HSE predicts that a S_As center in orthorhombic Al2PAs (Pca21, #29) (1/8 substitution) (remark: doubtful) has a calculated largest spacing between adjacent energy levels near the Fermi level of 0.553 eV.

rVV10 predicts that monoclinic NiS6F2 (C2/m, #12) has a calculated largest spacing between adjacent energy levels near the Fermi level of 0.741 eV and a calculated energy of the lowest unoccupied state relative to the highest occupied state of 0.741 eV.

HSE gives a neutral Sn_In center in orthorhombic In2SnMoO8 (Cmmm, #65) (24-atom supercell) a calculated largest spacing between adjacent energy levels near the Fermi level of 0.989 eV, a calculated energy of the lowest unoccupied state relative to the highest occupied state of 0.711 eV, a total spin moment ms of the cell of 1 Bohr magnetons and a maximum local spin moment of 0.839 Bohr magnetons.

GW (G0W0 from r2SCAN) predicts that a neutral V_Br center (site 2 of 3) in monoclinic Sr4BiBr5 (C2/m, #12) (30-atom supercell) has a calculated largest spacing between adjacent energy levels near the Fermi level of 1.428 eV and a calculated energy of the lowest unoccupied state relative to the highest occupied state of 1.428 eV.

PBEsol0 predicts that a Bi_As center in tetragonal Sr2As (I4/mmm, #139) (1/10 substitution) (remark: doubtful) has a calculated largest spacing between adjacent energy levels near the Fermi level of 0.398 eV and a calculated energy of the lowest unoccupied state relative to the highest occupied state of 0.398 eV.

r2SCAN50 predicts that a Te_Se center (site 5 of 8) in trigonal ZrSn4S2Se8 (P3m1, #156) (1/24 substitution) has a calculated largest spacing between adjacent energy levels near the Fermi level of 2.955 eV and a calculated energy of the lowest unoccupied state relative to the highest occupied state of 2.955 eV.

r2SCAN+rVV10 gives cubic Ba2FeTaO6 (barium iron tantalate) (Fm-3m, #225) (remark: not the ground state) a calculated largest spacing between adjacent energy levels near the Fermi level of 1.159 eV and a calculated energy of the lowest unoccupied state relative to the highest occupied state of 1.159 eV.

HSE gives a F_O center in tetragonal Fr4OCl2 (I4/mmm, #139) (1/5 substitution) a calculated largest spacing between adjacent energy levels near the Fermi level of 1.121 eV and a maximum local spin moment of 0.005 Bohr magnetons.

HSE predicts that orthorhombic AlZn5SeTe5 (Aem2, #39) (middle impurity pair) has a calculated largest spacing between adjacent energy levels near the Fermi level of 1.560 eV and a calculated energy of the lowest unoccupied state relative to the highest occupied state of 0.000 eV.

optB88-vdW predicts that Lu substituting for In in InSiTe3 (P-31m) (1 in 6) has a calculated largest spacing between adjacent energy levels near the Fermi level of 0.221 eV and a calculated energy of the lowest unoccupied state relative to the highest occupied state of 0.221 eV.

mBJ gives tetragonal Mg5Cd3S8 (P-4, #81) a calculated largest spacing between adjacent energy levels near the Fermi level of 3.895 eV and a calculated energy of the lowest unoccupied state relative to the highest occupied state of 3.895 eV.

revPBE0 gives a Ca_Y center in monoclinic YInAlN3 (P21, #4) (1/6 substitution) a calculated largest spacing between adjacent energy levels near the Fermi level of 1.763 eV, a calculated energy of the lowest unoccupied state relative to the highest occupied state of 1.724 eV, a total spin moment ms of the cell of 1 Bohr magnetons and a maximum local spin moment of 0.616 Bohr magnetons.

HSE gives C substituting for Ge (site 1 of 2) in GeSe2 (Fdd2) (1 in 12) a calculated largest spacing between adjacent energy levels near the Fermi level of 2.242 eV and a calculated energy of the lowest unoccupied state relative to the highest occupied state of 2.242 eV. Experimentally, undoped GeSe2 (amorphous) has an optical gap of 2.18 eV (298 K, Tauc gap).

HSEsol predicts that a neutral Rb vacancy in KRbU2O6 (Fm-3m) (40-atom cell) (remark: doubtful) has a calculated largest spacing between adjacent energy levels near the Fermi level of 2.747 eV.

r²SCAN predicts that cubic ZrRhAs (F-43m, #216) has a calculated largest spacing between adjacent energy levels near the Fermi level of 1.513 eV and a calculated energy of the lowest unoccupied state relative to the highest occupied state of 1.513 eV.

GW (G0W0 from r2SCAN) gives Li2AgBiCl6 (R3) a calculated largest spacing between adjacent energy levels near the Fermi level of 4.889 eV and a calculated energy of the lowest unoccupied state relative to the highest occupied state of 4.889 eV.

MVS predicts that hexagonal Cs3As (cesium arsenide) (P63cm, #185) has a calculated largest spacing between adjacent energy levels near the Fermi level of 0.651 eV and a calculated energy of the lowest unoccupied state relative to the highest occupied state of 0.651 eV.

DD-RSH-CAM gives a neutral Cs vacancy in CsNa2CuO2 (I4/mmm) (30-atom cell) a calculated largest spacing between adjacent energy levels near the Fermi level of 3.504 eV, a calculated energy of the lowest unoccupied state relative to the highest occupied state of 0.000 eV, a total spin moment ms of the cell of 1 Bohr magnetons and a maximum local spin moment of 0.132 Bohr magnetons.

GGA-PBEsol gives a neutral In_Sc center in rhombohedral ScIn2AlN4 (R-3m, #166) (32-atom supercell) a calculated largest spacing between adjacent energy levels near the Fermi level of 1.324 eV and a calculated energy of the lowest unoccupied state relative to the highest occupied state of 1.324 eV.

r²SCAN gives a Ni_Zn center in trirutile zinc tantalate (1/4 substitution) a calculated largest spacing between adjacent energy levels near the Fermi level of 2.649 eV and a calculated energy of the lowest unoccupied state relative to the highest occupied state of 2.649 eV. In experiments on undoped ZnTa2O6 (Pbcn), the band gap is 4.36 eV.

HSE12s predicts that a Fe_Sb center (3-fold site) in monoclinic Sb2AsS2 (C2/m, #12) (1/12 substitution) (remark: doubtful: the moment doesn't fit the electron count, so bands are partly filled on this k-mesh) has a calculated largest spacing between adjacent energy levels near the Fermi level of 0.668 eV, a calculated energy of the lowest unoccupied state relative to the highest occupied state of 0.000 eV, a total spin moment ms of the cell of 3.5 Bohr magnetons and a maximum local spin moment of 3.522 Bohr magnetons.

HSE gives a Ta_Te center in a sheet of TeSe2 (1/16 substitution) a calculated largest spacing between adjacent energy levels near the Fermi level of 0.795 eV and a calculated energy of the lowest unoccupied state relative to the highest occupied state of 0.000 eV.

r²SCAN gives a Mg_Bi center (site 1 of 2) in rhombohedral Ge2Bi2Te5 (R3m, #160) (Mg doping level: 25%) a calculated largest spacing between adjacent energy levels near the Fermi level of 0.203 eV and a calculated energy of the lowest unoccupied state relative to the highest occupied state of 0.000 eV.

r²SCAN predicts that rhombohedral Al8PAs3Sb4 (R3m, #160) has a calculated largest spacing between adjacent energy levels near the Fermi level of 0.737 eV and a calculated energy of the lowest unoccupied state relative to the highest occupied state of 0.737 eV.